CuPt-ordered InSb0.5As0.5 was studied in DFT (PBEsol), where its softest optical mode frequency at q = 0 (negative if unstable) equals 35.76 cm^-1.